First-principles data

r2SCAN+U, quasi-harmonic to first order predicts that ScCrTeO6 [P-31c] has an axial thermal expansivity d(ln c)/dT at 300 K from r2SCAN+U of 7.5 ppm/°C.